{"formula": "Ag2AlSn", "sg": "P-6m2", "xc": "GGA-PBEsol", "average v_F [10⁵ m/s]": 11.06}
{"formula": "chalcopyrite ZnSiAs2", "xc": "GGA-PBE", "V/N [Å³ per atom]": 22.3}
{"formula": "rhombohedral GeSnPCl", "sg": "R3m, rhombohedral", "xc": "PET-OMat-S (machine-learned potential)", "remark": "doubtful: it relaxed to a cell whose proportions differ from the given one's by over 8%", "C44 [GPa]": 10.63}
{"formula": "trigonal Ta4CN", "sg": "P31m, trigonal", "xc": "GGA-PBEsol", "average DOS within approximately ±0.4 eV of the Fermi level [states/eV per atom]": 0.331}
{"formula": "orthorhombic SnHf2SiO8", "sg": "Cmm2, orthorhombic", "xc": "GGA-PBEsol", "V/N [Å³ per atom]": 11.2}
{"formula": "Mo4TiN5", "sg": "R-3m", "xc": "SevenNet-l3i5 (machine-learned potential)", "V/N [Å³ per atom]": 10.2}
{"formula": "tetragonal SnSi3", "sg": "P-4m2, tetragonal", "xc": "GW (G0W0@PBE)", "calculated bandgap [eV]": 0.69}
{"formula": "TiZrC2", "sg": "P4/mmm", "xc": "revPBE", "formation enthalpy [eV per atom]": -0.85}
{"formula": "orthorhombic HfWO5", "sg": "Pmm2, orthorhombic", "xc": "GGA-PBE", "calculated bandgap [eV]": 0.30}
{"formula": "orthorhombic RuCo2Si6", "sg": "Immm, orthorhombic", "xc": "revPBE", "remark": "doubtful: it includes the strain energy of another functional's geometry", "formation enthalpy [eV per atom]": -0.31}
{"formula": "monoclinic La2Cl3Br3", "sg": "Pm, monoclinic", "case": "+1.8% shear strain between [010] and [001]", "xc": "PBE0", "calculated direct band gap [eV]": 5.722}
{"formula": "trigonal Ga2AlP2As", "sg": "P3m1, trigonal", "case": "+1% uniaxial strain along [1-100]", "xc": "HSE06@PBE", "calculated bandgap [eV]": 2.11}
{"formula": "tetragonal Hf3ZrO8", "sg": "P-4m2, tetragonal", "case": "at 6 GPa", "xc": "HSE06@PBE", "calculated bandgap [eV]": 6.43}
{"formula": "4H-ZnSe", "observed": "ZnSe (zincblende, F-43m): static permittivity = 9.2", "xc": "GGA-PBEsol", "remark": "doubtful", "ε_s": 10.2}
{"formula": "trigonal Cd2AsBr", "sg": "P3m1, trigonal", "case": "-0.5% biaxial strain in the (0001) plane", "xc": "MACE-MPA-0+D3(BJ) (machine-learned potential)", "V/N [Å³ per atom]": 31.1}
{"formula": "monoclinic HfZrTi2Si4", "sg": "Pm, monoclinic", "case": "+1.5% uniaxial strain along [010]", "xc": "GGA-PBEsol", "remark": "doubtful: the k-mesh, or the interpolation on it, may be too coarse", "average DOS within approximately ±0.2 eV of the Fermi level [states/eV per atom]": 0.277}
{"formula": "orthorhombic HoCo6Ga6", "sg": "Immm, orthorhombic", "xc": "GGA-PBE", "V/N [Å³ per atom]": 13.7}
{"formula": "rhombohedral Ga2Al2AsSb3", "sg": "R3m, rhombohedral", "case": "-2.25% uniaxial strain along [0001]", "xc": "r²SCAN", "length of lattice vector a [angstrom]": 4.285, "length of lattice vector c [angstrom]": 40.92, "crystallographic density D_x [g/cm^3]": 4.849, "⟨d_NN⟩ [angstrom]": 2.571, "distance from aluminum to the closest atom in its first coordination shell [angstrom]": 2.561, "first-shell Al bond distance (max.) [angstrom]": 2.640}
{"formula": "orthorhombic HfTiOs2As2", "sg": "Amm2, orthorhombic", "case": "-0.5% biaxial strain in the (100) plane", "xc": "GGA-PBEsol", "calculated bandgap [eV]": 0.00}
{"formula": "orthorhombic BiSbSe4", "sg": "Cmcm, orthorhombic", "xc": "PET-OMat-S (machine-learned potential)", "V/N [Å³ per atom]": 36.9}
{"formula": "tetragonal MnCo4Ni3", "sg": "P-4m2, tetragonal", "case": "+2% uniaxial strain along [001], other dimensions held", "xc": "GGA-PBE", "net spin moment [Bohr magnetons per atom]": 1.49}
{"formula": "tetragonal SrAuSi3", "sg": "I4mm, tetragonal", "case": "+2.25% biaxial strain in the (001) plane", "xc": "revPBE+D3(BJ)", "average DOS within approximately ±0.2 eV of the Fermi level [states/eV per atom]": 0.292, "half-trace of the in-plane stress tensor (compression negative) [GPa]": 2.866}
{"formula": "orthorhombic YSc2In2N5", "sg": "Imm2, orthorhombic", "case": "+2% biaxial strain in the (001) plane, other dimensions held", "xc": "LDA", "E_strained − E_unstrained [meV per atom]": 13.88, "half-trace of the in-plane stress tensor (compression negative) [GPa]": 8.821}
{"formula": "orthorhombic Ti3TaAl8", "sg": "Imm2, orthorhombic", "xc": "GGA-PBEsol", "V/N [Å³ per atom]": 15.6}